Task: estimate the rev-vdW-DF2 result for AlH2(acac) adsorbed on Al/Ru-terminated RuAl(110) (acac: acetylacetonate).
Answer: longest Al-H bond length within the adsorbate 1.99 Å